Computed values

Task: estimate the r2SCAN+SOC result for Sc2Ti3Zn2 [R3m, no. 160].
Answer: anisotropy constant K 0.0032 MJ/m³ and magnetic anisotropy energy (MAE) 0.0008 meV per magnetic atom

Q: What does r²SCAN give for Ti3Fe2Ga3 [P-62m]?
A: The mean spins by Hirshfeld partitioning (Fe) is 1.72 μB.

Q: What does r2SCAN+U give for CoF3 [P3121, no. 152]?
A: The Co 3d electron count per atom (filled states) is 6.6, the occupied Co 3d band center relative to the valence band maximum is -4.19 eV, the F 2p electron count per atom (filled states) is 5.7 and the occupied F 2p band center relative to the valence band maximum is -2.09 eV.

Task: estimate the r²SCAN result for BaCaMnTe3 [Pnma, no. 62].
Answer: TN 26 K

Q: What does r2SCAN with HSE06 band edges give for Al on Ti's site in Ti2O(PO4)2 [P-1] (site 2i at 0.14 0.38 0.31, in the growth that favours it most) (remark: further charges may be stable)?
A: The E_form (EF at midgap) is 0.73 eV.

Q: What does r²SCAN give for Mg14MnTiO16 [Pmmm, no. 47]?
A: The slowest spin-wave velocity vsw is 0.93 km/s.

Q: What does r2SCAN+rVV10 give for Mn(SeO4)2 [C2/m, no. 12] (at 300 K)?
A: The Λ_median of heat-carrying phonons is 6.1 nm and the median relaxation time of heat-carrying phonons is 2.0 ps.

Task: estimate the r²SCAN result for BaAu2In2 [C2/m].
Answer: Au quadrupolar coupling constant CQ (absolute value) 273 MHz and highest ν_NQR(Au) 149 MHz

Task: estimate the r²SCAN result for Ag2AuTe3 [Immm, no. 71].
Answer: Ag quadrupolar asymmetry parameter ηQ 0.13, EFG tensor eigenvalue Vzz for Au 4.33 ×10²¹ V/m², Au quadrupolar asymmetry parameter ηQ 0.25, Au quadrupolar coupling constant CQ (absolute value) 57.2 MHz and highest ν_NQR(Au) 28.9 MHz

Task: estimate the r2SCAN+rVV10 result for Zr3GeO8 (001) (I-42m) with a Sb2TeSe2 (0001) (R3m) overlayer.
Answer: dipole potential step across the interface -0.20 eV

Q: What does r²SCAN give for Sc3Ru2Zn [P4/mmm, no. 123]?
A: The lowest plasmon energy is 12.35 eV and the spectral width of the hyperbolic regime is 0.00 eV.

Q: What does r2SCAN+SOC give for CaCo2As2 [I4/mmm, no. 139]?
A: The anisotropy constant K is -0.30 MJ/m³ and the magnetic anisotropy energy (MAE) is -0.077 meV per magnetic atom.

Q: What does r²SCAN give for Cu3VO6 [Cmc21, no. 36] (at 300 K)?
A: The percent 4-phonon contribution to τ⁻¹ of heat-carrying phonons is 24 and the off-diagonal contribution to lattice thermal conductivity in percent is 18.

Q: What does r2SCAN with HSE06 band edges give for substitutional aluminum on the titanium site in Ca2TiO4 [Pnma, no. 62] (in the growth that favours it most) (remark: further charges may be stable)?
A: The charge-state 0 formation energy (EF at the VB maximum) is 1.18 eV.

Q: What does r²SCAN give for Ba4Al3Si [Pmm2]?
A: The EFG tensor eigenvalue Vzz for Si is 1.97 ×10²¹ V/m² and the Si quadrupolar asymmetry parameter ηQ is 0.92.

Q: What does r²SCAN give for Zr4AuZnC2 [P-6m2, no. 187]?
A: The EFG tensor eigenvalue Vzz for Au is -24.6 ×10²¹ V/m², the Au quadrupolar asymmetry parameter ηQ is 0.00, the Au quadrupolar coupling constant CQ (absolute value) is 325 MHz and the highest ν_NQR(Au) is 162 MHz.